Calculated properties

According to PBEsol, cesium molybdenum sodium fluoride (Cs2MoNaF6) in #225 (under biaxial strain of -2.4% in the (111) plane) has a largest single-site spin moment (m_max) of 2.500 Bohr magnetons. According to PBE, Ag3FBr2 in #164 has a theoretical density of 6.577 g/cm^3, a nearest-neighbor distance averaged over all atoms of 2.730 angstrom, a unit-cell edge length a of 4.070 angstrom, a c of 8.843 angstrom and a ⟨dNN⟩ (F site, 6-fold coordination) of 2.568 angstrom. According to TPSS, CSiO4 in #44 (remark: doubtful) has a hole effective mass (harmonic mean over directions) of 1.549 mₑ. According to PBEsol, Rb2CaH4 in I4/mmm has a lowest optical phonon frequency at Γ (imaginary shown as negative) of 58.67 cm-1.